Simulation summary

According to r2SCAN+rVV10, the band of the antisymmetric Hf-Cl stretch of Cl bonded to Hf (one mode per cell) at the reacting site after the step Zr-O-H* + HfCl4 → Zr-O-HfCl3* + HCl (earlier: ZrCl4 binds at O-H and loses Cl as HCl, then H2O replaces the grafted group's Cl with OH, releasing HCl (three times)) on hydroxylated α-cristobalite SiO2(101) (single silanols, 4.9 OH/nm²) (slab model with a cell area of 1.6 nm²) (remark: such values missed their lab check in r2SCAN+rVV10; the product may have lower forms; less sure, as it couples to atoms that were held) has a harmonic vibrational frequency of 311 cm⁻¹.
At the r2SCAN+rVV10 level, a gain peak (mostly the symmetric C-H stretch of CH3 bonded to N; the lower in wavenumber of 2 such) in the infrared difference spectrum (after less before, reacting groups only, field normal to the surface, 20 cm-1 line width) of the step SiMe2(NMe2)2 → SiMe2(NMe2)* + NMe2* on bare monoclinic HfO2(-111) (1.3 nm² cell) (remark: such values missed their lab check in r2SCAN+rVV10; the product may have lower forms) shows a harmonic vibrational frequency of 2909 cm⁻¹.
At the DFT-r2SCAN level, the O(C)–P(Si) complex in 4H-SiC (4H polytype, charge +2, Cs symmetry, local vibrational mode: the only one, mostly of atoms other than the defect's P and O, in a phonon gap) (remark: its lab check passed, but had no case like this) shows a harmonic frequency of 720 cm⁻¹.
At the RPBE at r2SCAN's lattice level, a vacancy of N next to interstitial H in wurtzite AlN in P63mc (charge -2, Cs symmetry, local vibrational mode: the 2nd highest of 3) shows a harmonic frequency of 1418 cm⁻¹.
According to DFT-r2SCAN, Si(Ge) in α-quartz GeO2 in No. 152 (charge 0, C2 symmetry, local vibrational mode: the 10th highest of 10, in a phonon gap) (remark: its lab check passed, but had no case like this) has a harmonic frequency of 370 cm⁻¹ and a harmonic LVM frequency ω with ³⁰Si instead of ²⁸Si as the defect Si atom of 369 cm⁻¹.
At the DFT-r2SCAN level, the N(P)–O(P) complex in 3C-GaP (charge 0, Cs symmetry, local vibrational mode: the highest of 5) shows a harmonic frequency of 503 cm⁻¹, a harmonic vibrational frequency (64-site supercell, single k-point) of 508 cm⁻¹ and a harmonic vibrational frequency with the defect's ¹⁴N replaced by ¹⁵N of 487 cm⁻¹.
At the RPBE at r2SCAN's lattice level, the C(O)–C(O) complex in HfZrO4 in No. 7 (polar orthorhombic phase, Hf and Zr in alternate (001) planes, charge +4, at a 4-fold site of O, C1 symmetry, local vibrational mode: the 2nd highest of 4) (remark: its lab check passed, but had no case like this; the structure may be metastable in r2SCAN) shows a harmonic frequency of 1075 cm⁻¹.
At the rev-vdW-DF2 level, the band of the O-C stretch of CH3 bonded to O (one mode per cell) at the reacting site after the step MeOH → OMe* + H* (MeOH dissociates at a bond to H) on Ru(0001) with hcp-site O at one-quarter-monolayer coverage in a (2×2) arrangement (slab model with a cell area of 1.0 nm²) (remark: such values missed their lab check in r2SCAN+rVV10; the product may have lower forms) shows a harmonic vibrational frequency of 975 cm⁻¹.
According to rev-vdW-DF2, the band of the bend of NH bonded to two Si (the higher in wavenumber of 2 such; one mode per cell) at the reacting site before the step O-H* + Hf(NMe2)4 → O-Hf(NMe2)3* + HNMe2 on β-Si3N4(0001) surface terminated with 6.0 OH and 6.0 NH per nm² (slab model with a cell area of 1.5 nm²) (remark: such values missed their lab check in r2SCAN+rVV10) has a harmonic vibrational frequency of 1168 cm⁻¹.
At the DFT-PBEsol level, the band of the rock of CH3 bonded to Si (mixed with the antisymmetric Si-C stretch of CH3 bonded to Si; the lower in wavenumber of 2 such; 2 modes per cell) at the reacting site after the step SiMe3(NMe2) → SiMe3* + NMe2* on bare monoclinic ZrO2(-111) (1.3 nm² cell) (remark: such values missed their lab check in r2SCAN+rVV10; the product may have lower forms) shows an intensity-weighted band center in the harmonic approximation of 730 cm⁻¹.
According to DFT-PBEsol, the Al(Ge)–O(i) complex in diamond-cubic Ge (at the measured lattice, charge -1, Cs symmetry, local vibrational mode: the highest of 4, shared by the defect's Al and O) has a harmonic vibrational frequency (64-site supercell, single k-point) of 891 cm⁻¹.
At the DFT-r2SCAN level, the N(Se)–N(Se) complex in 2H-WSe2 in No. 194 (2H polytype, at the measured lattice, charge 0, Cs symmetry, local vibrational mode: the 7th highest of 8, mostly of atoms other than the defect's N and N, in a phonon gap) (remark: its lab check passed, but had no case like this) shows a harmonic frequency of 170 cm⁻¹.
According to r2SCAN+rVV10, the band of the antisymmetric Al-O stretch of OH bonded to two Al (mixed with the bend of OH bonded to two Al; one mode per cell) at the reacting site before the step O-H* + (O)2HfCl2* → (O)3HfCl* + HCl (earlier: HfCl4 binds at O-H and loses Cl as HCl, then the grafted group loses Cl as HCl to another O-H) on OH-terminated α-Al2O3(0001) with 15.3 bridging OH nm⁻² (slab model with a cell area of 1.4 nm²) (remark: such values missed their lab check in r2SCAN+rVV10; less sure, as it couples to atoms that were held) has a harmonic vibrational frequency of 617 cm⁻¹.
At the HSE06 at r2SCAN's lattice level, F on Te's site next to a vacancy of Cd in zinc-blende CdTe in F-43m (charge -1, Cs symmetry, local vibrational mode: the 2nd highest of 2) shows a harmonic vibrational frequency (64-site supercell, single k-point) of 194 cm⁻¹.
According to rev-vdW-DF2, the band of the Si-Si stretch of SiH2 bonded to two Si (mixed with the Si-Si stretch of SiH3 bonded to Si; one mode per cell) at the reacting site after the step Si2H6(g) → Si2H5* + H* (at two neighbouring top atoms (bare Si and bare Si)) on (111)-oriented silicon with hydrogen surface termination outside the reaction site (slab model with a cell area of 1.2 nm²) (remark: the product may have lower forms) has a harmonic vibrational frequency of 459 cm⁻¹.
At the r2SCAN+rVV10 level, the band of the bend of OH bonded to Ga and In (the 2nd highest in wavenumber of 4 such; one mode per cell) at the reacting site before the step O-SiH2(NEt2)* + H2O → O-SiH2(OH)* + HNEt2 (earlier: SiH2(NEt2)2 binds at O-H and loses NEt2 as HNEt2) on a-InGaZnO4 with 6.9 surface OH sites per nm² (slab model with a cell area of 1.2 nm²) (remark: such values missed their lab check in r2SCAN+rVV10; one small patch, and a learned potential made the glass) shows a harmonic vibrational frequency of 1033 cm⁻¹ and a harmonic wavenumber after deuteration (H → D) of 767 cm⁻¹.
According to HSE06 at r2SCAN's lattice, the Hf(Y)–Si(Y) complex in bixbyite Y2O3 (charge 0, C1 symmetry, local vibrational mode: the highest of 3) (remark: its lab check passed, but had no case like this) has a harmonic frequency of 762 cm⁻¹.
At the PBEsol at r2SCAN's lattice level, the B(Ga)–Be(Ga) complex in hexagonal GaN (charge 0, Cs symmetry, local vibrational mode: the 3rd highest of 11) (remark: may lie within the host's longitudinal optical band) shows a harmonic frequency of 755 cm⁻¹.
At the RPBE at r2SCAN's lattice level, the Si(In)–O(i) complex in cubic In2O3 (charge -1, C1 symmetry, local vibrational mode: the highest of 6 found about its light atoms, mainly a stretch of Si-O) (remark: its lab check passed, but had no case like this; further local modes may be missing) shows a harmonic frequency of 937 cm⁻¹.
At the HSE06 at r2SCAN's lattice level, the H(i)–H(i) complex in zircon-type ZrSiO4 (charge 0, C2 symmetry, local vibrational mode: the highest of 2, mainly a stretch of H-H) shows a harmonic frequency of 4436 cm⁻¹.
At the PBEsol at r2SCAN's lattice level, S on C's site next to interstitial H in C in Fd-3m (charge -1, Cs symmetry, local vibrational mode: the 2nd highest of 3, a bend or wag of H across its bond to S) shows a harmonic frequency of 1934 cm⁻¹.
At the RPBE at r2SCAN's lattice level, the B(Ga)–Sn(Ga) complex in zinc-blende GaAs in No. 216 (charge +1, Cs symmetry, local vibrational mode: the 2nd highest of 3) shows a harmonic vibrational frequency (64-site supercell, single k-point) of 530 cm⁻¹.
According to DFT-r2SCAN, Si on As's site next to interstitial H in cubic BAs in F-43m (charge 0, Cs symmetry, local vibrational mode: the 8th highest of 9, in a phonon gap) (remark: its lab check passed, but had no case like this) has a harmonic frequency of 358 cm⁻¹ and a harmonic LVM frequency ω with ³⁰Si instead of ²⁸Si as the defect Si atom of 352 cm⁻¹.
At the rev-vdW-DF2 level, the band of the symmetric N-C stretch of CH3 bonded to N (one mode per cell) at the reacting site before the step NMe2* + H* → HNMe2 (earlier: HNMe2 dissociates at a bond to H) on clean Mo(110) surface (slab model with a cell area of 1.1 nm²) (remark: such values missed their lab check in r2SCAN+rVV10) shows a harmonic vibrational frequency of 895 cm⁻¹.